Simulation summary

BEEF-vdW run on Al3Cu2Ru(110) surface (space group P4/mmm), 12.8 Å thick layer (remark: doubtful: it includes the strain energy of another functional's geometry) finished: surface energy per unit area = 1.45 J m⁻²